Computed values

HSE gives cubic Si₃N₄ (+2.4% uniaxial strain along [001]) a calculated direct gap Eg,dir of 4.537 eV. In the lab, unstrained Si3N4 (c (cubic), Fd-3m) shows a band gap of 4.8 eV.

r²SCAN+D3(BJ) predicts that GeS₂ in P2₁/c, #14 has a calculated direct gap Eg,dir of 2.909 eV.

HSE gives RbLaIn₂Cl₆ in R3, #146 (+1.6% biaxial strain in the (10-10) plane, other dimensions held) a calculated direct gap Eg,dir of 4.630 eV.

rVV10 gives HfPtS₄ in P3̄m1, #164 a calculated direct gap Eg,dir of 1.256 eV.

HSE gives CsMgAgS₂ in Cmme, #67 (-1.5% biaxial strain in the (010) plane) a calculated direct gap Eg,dir of 3.340 eV, a strain energy per atom of 1.929 meV/atom and an average in-plane stress (tensile positive) of -0.748 GPa.

SOGGA11 gives ordered Sn₀.₈Ge₀.₂Te in I4, #79 a calculated direct gap Eg,dir of 0.435 eV.

GGA-PBEsol predicts that ordered Ga₀.₅Al₁.₅NP in Pm, #6 has a calculated direct gap Eg,dir of 0.705 eV.

SCAN0 gives ordered LiIn₀.₅Ga₀.₅S₂ in I4̄, #82 a calculated direct gap Eg,dir of 4.636 eV.